Computed values

polar orthorhombic (Pca21) HfO2 with Mg on 6.25% of the cation sites and Nb on 12.5% of the cation sites, stress-free, one quasi-random Hf26Nb4Mg2O64 cell by r2SCAN+rVV10 -> Z*(Nb), mean 6.12 e, Z*(Hf), mean 5.24 e, Z*(Mg), mean 2.39 e, Z*(O), mean -2.59 e